Computed values

Calculations on AlInBi4Se8 (P2/m) with SG4 yield a ΔH_f of -0.4 eV atom⁻¹.

Calculations on Nb2Rh2AsP (P2_1/m) with BEEF-vdW yield a ΔH_f of -0.7 eV atom⁻¹.

With LDA, we obtain for Pb4Cd2O4BrCl3 (P1) (remark: doubtful: it includes the strain energy of another functional's geometry) a ΔH_f of -1.3 eV atom⁻¹.

Calculations on MoSn4S10 (C2/m) with LDA (remark: doubtful: it includes the strain energy of another functional's geometry) yield a ΔH_f of -0.5 eV atom⁻¹.

With MACE-MPA-0 (machine-learned potential), we obtain for Rb2Hg4ScAlTe8 (P222) a ΔH_f of -0.6 eV atom⁻¹.

Calculations on Y3Ni2AuIn3 (P-62m) with vdW-DF2 (remark: doubtful: it includes the strain energy of another functional's geometry) yield a ΔH_f of -0.5 eV atom⁻¹.

Calculations on WMo2Al8 (C2/m) with r2SCAN+SOC (remark: doubtful: it includes the strain energy of another functional's geometry) yield a ΔH_f of -0.3 eV atom⁻¹.

With GGA-PBEsol, we obtain for Sr2MgGa2As4 (C2/m) a ΔH_f of -0.7 eV atom⁻¹.

With r²SCAN, we obtain for Au5Al (P-62m) (remark: doubtful: it includes the strain energy of another functional's geometry) a ΔH_f of -0.1 eV atom⁻¹.

Calculations on Zr3NiSi3 (C2/m) with GGA-PBEsol yield a ΔH_f of -1.0 eV atom⁻¹.

Calculations on Hf8Co4SnSb3 (Cm) with PET-OMat-S (machine-learned potential) yield a ΔH_f of -0.5 eV atom⁻¹.

Calculations on Ca2Pd3 (Cmce) with PET-OMat-S (machine-learned potential) yield a ΔH_f of -0.7 eV atom⁻¹.

With PET-MAD-S 1.6 (machine-learned potential), we obtain for SrAgCu (I-4m2) a ΔH_f of -0.1 eV atom⁻¹.

With GGA-PBEsol, we obtain for CsCl-type SmTl a ΔH_f of -0.5 eV atom⁻¹.

With PET-OMat-S (machine-learned potential), we obtain for AgRh3Pt5 (Fmm2) a ΔH_f of 0.0 eV atom⁻¹.

Calculations on BaCaCdPAs (Cmc2_1) with PET-MAD-S 1.6 (machine-learned potential) yield a ΔH_f of -1.2 eV atom⁻¹.